First-principles data

DFT (r2SCAN) run on SnGe8Si3 in Pm, neutral Si vacancy (site 3 of 3), 24-atom cell finished: calculated HOMO-LUMO energy gap ΔEHL = 0.000 eV
DD-r²SCANH run on Cs3MnCl5 in I4/mcm, neutral Cl interstitial, 36-atom cell finished: calculated HOMO-LUMO energy gap ΔEHL = 3.826 eV, M_tot per cell = 19 μB, largest local spin magnetic moment μ_spin = 4.525 μB
DFT (LDA) run on cubic InN, Zr at the In position, with 3.7% zirconium finished: calculated HOMO-LUMO energy gap ΔEHL = 0.000 eV
r²SCAN+D3(BJ) run on Ag2CuPTe4 in I-4, Pd substituting for Ag (site 2 of 2), 1 in 8 finished: calculated HOMO-LUMO energy gap ΔEHL = 0.000 eV
DFT (PBEsol) run on MgBi2O6 in P42/mnm, Te substituting for Bi, 1 in 8 finished: calculated HOMO-LUMO energy gap ΔEHL = 0.000 eV
DFT (LDA) run on Cd4SiSe6 in Cc, Sb substituting for Si, 1 in 4 finished: calculated HOMO-LUMO energy gap ΔEHL = 0.000 eV
WC run on Ge7S3SeTe3 in P1, Sn substituting for Ge (site 3 of 7), 1 in 14 finished: calculated HOMO-LUMO energy gap ΔEHL = 0.000 eV
DFT (PBEsol) run on SrSiO₃ in Pm-3m, no. 221, Rh at the Sr position, on 1 of 8 sublattice sites finished: calculated HOMO-LUMO energy gap ΔEHL = 0.463 eV
DFT (r2SCAN) run on Ag₂HgGeTe₄ in I-4, no. 82, Al at the Hg position, on 1 of 4 sublattice sites finished: calculated HOMO-LUMO energy gap ΔEHL = 0.000 eV
hybrid DFT (HSE06) run on PbTi₃O₇ in P2₁/m, no. 11, In at the Ti position (site 3 of 3), on 1 of 12 sublattice sites finished: calculated HOMO-LUMO energy gap ΔEHL = 0.000 eV
hybrid DFT (HSE06) run on Hf₃Au₂Al in Fd-3m, no. 227, neutral Al vacancy defect, 24-atom simulation cell finished: calculated HOMO-LUMO energy gap ΔEHL = 0.000 eV
DFT (r2SCAN) run on PtSe in P4₂/m, no. 84, neutral Pt vacancy defect (site 1 of 3), 32-atom simulation cell finished: calculated HOMO-LUMO energy gap ΔEHL = 0.000 eV
rMS-RPBEl run on ordered Mg₀.₄Cd₀.₆S₀.₈Te₀.₂ in R3m, no. 160, neutral Mg vacancy defect (next to 1 S and 3 Te), 40-atom simulation cell finished: calculated HOMO-LUMO energy gap ΔEHL = 0.000 eV
DFT (r2SCAN) run on ordered Cd₀.₂Hg₀.₈S₀.₅Se₀.₅ in P1, no. 1 finished: calculated HOMO-LUMO energy gap ΔEHL = 0.000 eV
DD-RSH-CAM run on SiO₂ in P1, no. 1, Nb at the Si position (site 2 of 4), with 25% niobium finished: calculated HOMO-LUMO energy gap ΔEHL = 6.608 eV, M_tot per cell = 1 μB
SCAN run on Ti₄AlN₃ MAX phase finished: calculated HOMO-LUMO energy gap ΔEHL = 0.000 eV
TASK run on tetragonal LaVO₄, H at the O position, with 3.12% hydrogen finished: calculated HOMO-LUMO energy gap ΔEHL = 0.789 eV
HSE06+D3(BJ) run on ordered Ge₀.₇₅Si₀.₂₅C in P-6m2, no. 187, neutral Si vacancy defect, 32-atom simulation cell finished: calculated HOMO-LUMO energy gap ΔEHL = 0.837 eV, M_tot per cell = 0.000 μB, largest local spin magnetic moment μ_spin = 0.000 μB
hybrid DFT (HSE06) run on SnGe₂Si₄ in R3m, no. 160, neutral Si vacancy defect (site 5 of 8), 42-atom simulation cell (remark: doubtful: a label or description may not fit the structure that was computed) finished: calculated HOMO-LUMO energy gap ΔEHL = 0.000 eV
SOGGA run on ordered In₀.₇₅Ga₀.₂₅P₀.₅Sb₀.₅ in P3m1, no. 156, Sn at the In position (next to 3 P and 1 Sb), with 16.7% tin finished: calculated HOMO-LUMO energy gap ΔEHL = 0.000 eV
vdW-DF-C09 run on CdCN₂ in R-3m, no. 166, Mo at the Cd position, on 1 of 8 sublattice sites finished: calculated HOMO-LUMO energy gap ΔEHL = 0.000 eV
r²SCAN+D3(BJ)-ATM run on MgZn7S4Se4 in Cm, I substituting for S (site 2 of 4), 1 in 8 finished: calculated HOMO-LUMO energy gap ΔEHL = 0.000 eV
hybrid DFT (HSE06) run on PdGeS in Pca2₁, no. 29, neutral S vacancy defect, 24-atom simulation cell finished: calculated HOMO-LUMO energy gap ΔEHL = 0.165 eV
DFT (PBEsol) run on H2MnSeO5 in C2/c, neutral Mn vacancy, 36-atom cell (remark: not the ground state) finished: calculated HOMO-LUMO energy gap ΔEHL = 0.196 eV